Simulation summary

Compound & Symmetry & Method & Remark & Result \\
\hline
NpAg$_{2}$BaBr$_{8}$ & P$\bar{1}$ & r2SCAN+rVV10 shifted to the HSE06 gap & - & long-wavelength refractive index 1.98; high-frequency dielectric constant 3.93; n(589 nm) 2.12; long-wavelength birefringence 0.096; birefringence (λ = 589 nm) 0.236; direct-transition absorption onset at α = 1 × 10⁴ cm⁻¹ 2.00 eV \\
CrF$_{4}$ & I4$_{1}$md & r2SCAN+U & - & hole effective mass in the ab plane 8.0 m₀; hole effective mass along c 14 m₀ \\
Pd$_{2}$YLiP$_{2}$ & P$\bar{3}$m1 & r²SCAN & - & ρ × λ (worst axis) 14.9 ×10⁻¹⁶ Ω m² \\
CuCdZnF6 & C2/c & r2SCAN+U & - & average Bader charge of Cu 1.46 e; average Bader charge of Cd 1.55 e; average Bader charge of Zn 1.52 e; average Bader charge of F -0.75 e \\
NpSc$_{2}$K$_{2}$S$_{6}$ & C2/m & r2SCAN+rVV10 & - & occupation n_3p per K atom 6.0; VBM-referenced center of mass of the occupied K 3p partial DOS -13.27 eV; occupation n_3d per Sc atom 1.6; occupation n_6d per Np atom 2.4; occupation n_5f per Np atom 3.9; VBM-referenced center of mass of the occupied Np 5f partial DOS -0.54 eV \\
HfZrMoRh & P4mm & r²SCAN & - & ω$_{p}$ 4.38 eV; rms electron group velocity at E$_{F}$ 4.00 ×10⁵ m/s; product of resistivity and mean free path 11.8 ×10⁻¹⁶ Ω m²; lowest plasma frequency ω$_{p}$ 4.10 eV; maximum Drude plasma frequency 4.52 eV; ρλ product along the best axis 10.9 ×10⁻¹⁶ Ω m² \\
MnAgAu2 & P4/mmm & r²SCAN & - & heat of formation -0.20 eV atom⁻¹ \\
IrCoTi$_{2}$ & P4/mmm & r²SCAN & - & magnetization M 0.44 μB/atom \\
MgCaSrSbAs & Cmc2$_{1}$ & r2SCAN+rVV10 & - & occupation n_4p per As atom 5.0; VBM-referenced center of mass of the occupied As 4p partial DOS -1.73 eV \\
Sc2Cr2C3 & C2/m & r²SCAN & - & bulk modulus K 171 GPa \\
Sn$_{3}$InRh$_{4}$Ca$_{2}$ & P$\bar{4}$m2 & r²SCAN & - & Fermi-level density of states 0.47 per eV per atom \\
PtLa$_{4}$PTe$_{2}$ & P2/m & r2SCAN+rVV10 & metallic, and in good metals electrons carry most of the heat & K/G 2.34; speed of longitudinal sound waves 3.78 km/s; v$_{t}$ 1.97 km/s; average sound velocity 2.21 km/s; Debye temperature T$_{D}$ 210 K; minimum lattice thermal conductivity 0.44 W m-1 K-1 \\